{"compound": "gas-phase reaction Al(CH3)Cl2 → Al(CH3)Cl + Cl", "method": "a collision-limit estimate on CCSD(T)//PBE0-D3(BJ) with Lindemann falloff", "remark": "not checked against measurements", "log10 of an upper bound on the rate constant in s⁻¹ (300 °C, in 100 Pa of N2)": -28.2}
{"compound": "β-Si3N4(0001) at 6.0 Si-H/nm² plus 6.0 NH/nm²", "system": "etch step (*N)2(*NH)SiH + H2O(g) → (*N)2SiH(OH)···*NH2 (H2O adding across the Si-N back bond (to *NH)), 1.50 nm² cell", "method": "transition-state theory on HSE06-D3(BJ)//r2SCAN+rVV10 with a CCSD(T) cluster correction", "remark": "r2SCAN+rVV10 missed its lab check on barriers", "log10 of the rate of crossing the barrier in s⁻¹ (from the gas at 1 Torr, per free site, 25 °C)": -21.1, "log10 of the rate of crossing the barrier in s⁻¹ (from the gas at 1 Torr, per free site, 250 °C)": -11.4, "log10 of the rate of crossing the barrier in s⁻¹ (from the gas at 1 Torr, per free site, 600 °C)": -6.1, "log10 of the rate constant of crossing the barrier in s⁻¹ (from the adsorbed state, 25 °C)": -16.1, "log10 of the rate constant of crossing the barrier in s⁻¹ (from the adsorbed state, 250 °C)": -4.2, "log10 of the rate constant of crossing the barrier in s⁻¹ (from the adsorbed state, 600 °C)": 2.0}